Computed values

Ta5N6 [#193], Zn_N defect
functional: r2SCAN
Bader charge of Zn: 0.56 e
magnetic moment of Zn: 0 μB
relaxation volume: 3.7 Å³
shortest Zn-N distance: 2.15 Å
shortest Zn-Ta distance: 2.65 Å

hydroxylated wurtzite ZnO(0001) surface with 5.6 OH per nm² in bridge sites, surface Zn atom (bonded to 4 O, and to N of the adsorbate; 1.1 Å below the adsorbate-free surface's top heavy atom) beside the adsorbed product of the step O-H* + Sn(iPr)(NMe2)3 → O-Sn(iPr)(NMe2)2* + HNMe2, coverage 0.92 per nm²
functional: r²SCAN on r²SCAN+rVV10 geometries
remark: the slab has an unscreened polarization field; the product may have lower forms
Bader charge of Zn (ground state): 1.28 e
Bader charge of Zn (with the core hole, counting its charge): 1.84 e